reaction HCOOH* → HCO* + OH* on Ru(0001) precovered with 1.3 dmbd per nm², 1.59 nm² cell, dmbd: 2,3-dimethylbutadiene | optB88-vdW//rev-vdW-DF2 (remark: the same calculation in rev-vdW-DF2 missed its lab check on clean surfaces' barriers; the clean surface's cell may differ in width) | coverage-induced shift of the transition-state energy from its clean-surface value, both relative to the gas phase: -0.07 eV
reaction Ir(MeCp)(chd)* → Ir(chd)* + (MeCp)* on Ir(211) precovered with 7.7 NH per nm², 1.82 nm² cell, chd: 1,3-cyclohexadiene | rev-vdW-DF2 (remark: this method missed its lab check on clean surfaces' barriers; the barrier may be far too high, as the path may not begin at the reactant's lowest pose; it binds differently on the clean surface) | coverage-induced shift of the transition-state energy from its clean-surface value, both relative to the gas phase: 2.92 eV
reaction MoCl5* → MoCl4* + Cl* on Si-terminated Mo3Si(110) precovered with 7.4 Cl per nm², slab area 1.35 × 10⁻¹⁴ cm² per cell | optB88-vdW//rev-vdW-DF2 (remark: the same calculation in rev-vdW-DF2 missed its lab check on clean surfaces' barriers; the layer rearranges into a higher form than its reference, and a lower one may exist; it binds differently on the clean surface) | coverage-induced shift of the transition-state energy from its clean-surface value, both relative to the gas phase: 3.65 eV
reaction Cu(P(CH3)3)(acac)* → Cu(acac)* + P(CH3)3* on Al-terminated θ-CuAl2(001) precovered with 2.7 CH3CH(CH2)CH3 per nm², 1.83 nm² cell, acac: acetylacetonate | rev-vdW-DF2 (remark: this method missed its lab check on clean surfaces' barriers; the saddle has no imaginary mode on a rigid slab; the surface itself rearranges; the search may have missed a lower arrangement of the layer; the clean surface's value is doubtful; further bonds break past the saddle) | coverage-induced shift of the transition-state energy from its clean-surface value, both relative to the gas phase: 0.32 eV